DFT results

According to mBEEF, HfTi5Si4 [P4/m] has a volume per atom of 15.4 Å³/atom.
At the PET-OMat-S (machine-learned potential) level, Fe8Ag [I4/mmm] (remark: without LO-TO splitting) shows a maximum zone-center phonon frequency (no LO-TO splitting) of 290 cm⁻¹.
At the LDA (VWN) level, NbMnRuGa [F-43m] shows a density of states within about 0.2 eV of the Fermi energy of 0.913 states/eV per atom, an average v_F of 2.177 10⁵ m/s, a spin polarisation in the vicinity of the Fermi level of -71.46 % and a maximum site-projected spin moment of 0.822 μB.
According to MACE-MPA-0 (machine-learned potential), Sc3AlO [Pm-3m] has a bulk modulus B_0 of 91 GPa.
At the PET-OMAD-S (machine-learned potential) level, Cu2GeS3 [Imm2] (+4.5% biaxial strain in the (100) plane) shows a volume per atom of 18.8 Å³/atom.
At the DFT-HSE06 level, Ba2UCuO6 [I4/mmm] shows a calculated bandgap energy of 3.11 eV.
According to DFT-HSE06, ZrMg2Ga [I4/mmm] (on the lattice of ZrIn2Ga) has a calculated bandgap energy of 0.00 eV.
According to PET-OMAD-S (machine-learned potential), PtPd4Cu3 [Pmmm] (remark: without LO-TO splitting) has a maximum zone-center phonon frequency (no LO-TO splitting) of 233 cm⁻¹.
According to DFT (LDA), MnPt9Au2 [P4/mmm] (+1.5% biaxial strain in the (100) plane) has a total magnetic moment per atom of 0.37 μB/atom.
According to DFT-PBEsol, Co3Cu2Al [C2/m] has a unit-cell edge length a of 8.431 Å, a b lattice parameter of 2.600 Å, a c lattice constant of 6.746 Å, a calculated density of 8.144 g cm⁻³, a mean NN distance of 2.459 Å and a β angle of the conventional unit cell of 114.2 °.
According to DFT-PBEsol, ordered InAs0.5P0.5 [P4/mmm] (+0.75% shear strain between [001] and [110]) (remark: doubtful) has an average v_F of 6.791 10⁵ m/s.
According to DFT-PBEsol, Sn6Ge7Pb3 [Pm] has a volume per atom of 30.4 Å³/atom.
At the DFT-PBEsol level, Ca4RuO6 [R-3c] (-1.6% uniaxial strain along [0001]) shows a density of states within about 0.4 eV of the Fermi energy of 0.276 states/eV per atom, a spin polarisation in the vicinity of the Fermi level of -74.32 %, a maximum site-projected spin moment of 1.349 μB, a strain-induced change in total energy of 2.218 meV per atom and a σ (uniaxial, tension positive) of -3.522 GPa.
At the r2SCAN+D3(BJ) level, IBr3 [P-1] (at 3 GPa) shows a calculated bandgap energy of 1.03 eV.
According to DFT-PBEsol, Pb7SSe5Te [R3m] (+3% uniaxial strain along [0001]) (remark: doubtful: the gap is so narrow that the bands may be crossed or inverted) has a calculated direct gap E_g,dir of 0.256 eV.
At the r2SCAN+D3(BJ) level, CuNCO [P21/m] (+1.5% biaxial strain in the (001) plane, other dimensions held) shows a directional harmonic mean hole mass ⟨1/m_h*⟩⁻¹ of 1.664 m_0.